At the r²SCAN level, P substituting for Se in Sc2S2Se (Immm) (1 in 7) shows a lattice constant a of 3.763 Å, a lattice constant b of 5.112 Å, a lattice constant c of 11.80 Å, a mean distance from the doped site to its 4 nearest neighbours of 2.687 Å and a change in volume per atom of -0.508 %.
According to HSE06, Li-site Na in trigonal KLiSO$_{4}$ (sublattice concentration 1/6) has a lattice constant a of 5.226 Å, a lattice constant c of 8.752 Å, a mean distance from the doped site to its 4 nearest neighbours of 2.189 Å and a change in volume per atom of 3.039 %.
According to r²SCAN, orthorhombic CaLaCuTe$_{3}$ (Cmcm) has a lattice constant a of 4.355 Å, a lattice constant b of 14.23 Å and a lattice constant c of 11.96 Å.
At the r²SCAN level, Pd substituting for Ir (site 2 of 5) in Hf3VIr12 (P4/mmm) (1 in 24) shows a lattice constant a of 3.912 Å, a lattice constant c of 15.63 Å, a mean distance from the doped site to its 12 nearest neighbours of 2.703 Å and a change in volume per atom of 0.056 %.
According to r²SCAN, tetragonal FeNi$_{14}$Si (P4/mmm) has a lattice constant a of 4.938 Å and a lattice constant c of 6.937 Å.
According to HSE06+D3, monoclinic Mo$_{2}$S$_{3}$Te (P2/m) has a lattice constant a of 5.542 Å, a lattice constant b of 3.221 Å, a lattice constant c of 13.06 Å, a density of 5.927 g/cm³, a mean distance to the nearest neighbour of 2.430 Å and a β of the conventional cell of 92.22 °.
At the r²SCAN level, In-site Pb (10-fold site) in tetragonal RhIn$_{5}$ (I4/mcm) (sublattice concentration 1/20) shows a lattice constant a of 7.067 Å, a lattice constant c of 10.95 Å, a mean distance from the doped site to its 2 nearest neighbours of 2.787 Å and a change in volume per atom of 1.157 %.
At the r²SCAN level, tetragonal ScNbPd$_{6}$ (P4/mmm) shows a lattice constant a of 3.947 Å and a lattice constant c of 7.931 Å.
At the r²SCAN level, tetragonal La$_{4}$AgZn$_{3}$ (P4/mmm) shows a lattice constant a of 3.788 Å and a lattice constant c of 14.94 Å.
According to r²SCAN, monoclinic AlB$_{6}$P$_{5}$As$_{2}$ (Cm) has a lattice constant a of 5.693 Å, a lattice constant b of 3.287 Å and a lattice constant c of 19.77 Å.
At the PBEsol level, C substituting for B (8-fold site) in Mn3AlB4 (Pmmm) (1 in 16) shows a lattice constant a of 2.801 Å, a lattice constant b of 2.894 Å, a lattice constant c of 8.137 Å, a mean distance from the doped site to its 2 nearest neighbours of 1.656 Å and a change in volume per atom of -0.079 %.
At the r²SCAN level, In substituting for Sn (next to 1 Bi and 5 Sb) in Sn5BiSb4 (Fmmm) (1 in 15) shows a lattice constant a of 6.146 Å, a lattice constant b of 6.190 Å, a lattice constant c of 30.89 Å, a mean distance from the doped site to its 6 nearest neighbours of 3.091 Å and a change in volume per atom of -0.119 %.
According to r2SCAN+D3(BJ), In2TeS (Cm) has a lattice constant a of 7.116 Å, a lattice constant b of 4.110 Å, a lattice constant c of 8.832 Å, a density of 5.196 g/cm³, a mean distance to the nearest neighbour of 2.688 Å and a mean distance from In to its 4 nearest neighbours of 2.714 Å.
According to r²SCAN, Se-site S (site 2 of 2) in monoclinic Pb$_{2}$SeTe (P2/m) (sublattice concentration 1/6) has a lattice constant a of 7.760 Å, a lattice constant b of 4.480 Å, a lattice constant c of 11.09 Å, a mean distance from the doped site to its 6 nearest neighbours of 3.090 Å and a change in volume per atom of 0.131 %.
According to r²SCAN, monoclinic CaRhGe$_{2}$ (C2/m) has a lattice constant a of 16.39 Å, a lattice constant b of 8.867 Å and a lattice constant c of 4.401 Å.
According to r²SCAN, hexagonal Sr$_{3}$Ca$_{2}$Sb$_{3}$ (P6$_{3}$/mcm) has a lattice constant a of 9.424 Å and a lattice constant c of 7.145 Å.
According to HSE06, cubic Ba$_{2}$AuSb (Fm$\bar{3}$m) has a lattice constant a of 5.852 Å, a lattice constant b of 5.852 Å, a lattice constant c of 8.276 Å, a density of 6.954 g/cm³, a mean distance to the nearest neighbour of 3.583 Å and a mean distance from Sb to its 8 nearest neighbours of 3.583 Å.
At the r²SCAN level, monoclinic Cd$_{3}$Zn$_{5}$S$_{2}$Te$_{6}$ (Cm) shows a lattice constant a of 29.18 Å, a lattice constant b of 4.306 Å and a lattice constant c of 7.518 Å.
At the r²SCAN level, Mg-site Bi in rhombohedral MgHgZn$_{3}$Te$_{5}$ (R3m) (sublattice concentration 1/4) shows a lattice constant a of 4.440 Å, a lattice constant c of 55.45 Å, a mean distance from the doped site to its 4 nearest neighbours of 3.039 Å and a change in volume per atom of 2.021 %.
At the r²SCAN level, orthorhombic LaAuGaAl$_{2}$ (Imm2) shows a lattice constant a of 4.350 Å, a lattice constant b of 4.398 Å, a lattice constant c of 10.83 Å, a density of 7.370 g/cm³, a mean distance to the nearest neighbour of 2.681 Å and a shortest distance between two atoms of 2.493 Å.
According to HSE06, Sc-site Lu in cubic LiScPdGe (F$\bar{4}$3m) (dopant: Lu, 25%) has a lattice constant a of 6.299 Å, a mean distance from the doped site to its 8 nearest neighbours of 2.783 Å and a change in volume per atom of 2.099 %.
At the PBEsol level, Ti-site Sc (site 1 of 2) in monoclinic Ti$_{3}$V$_{2}$CrC$_{6}$ (C2/m) (sublattice concentration 1/6) shows a lattice constant a of 15.41 Å, a lattice constant b of 2.967 Å, a lattice constant c of 5.172 Å, a mean distance from the doped site to its 6 nearest neighbours of 2.188 Å and a change in volume per atom of 1.536 %.
According to r²SCAN, orthorhombic CuAlSnSe$_{4}$ (Imma) has a lattice constant a of 7.567 Å, a lattice constant b of 7.687 Å and a lattice constant c of 10.74 Å.
According to PBEsol, O-site H in tetragonal Bi$_{2}$O$_{2}$Te (I4/mmm) (dopant: H, 10%) has a lattice constant a of 3.974 Å, a lattice constant c of 12.59 Å, a mean distance from the doped site to its 4 nearest neighbours of 2.417 Å and a change in volume per atom of 0.005 %.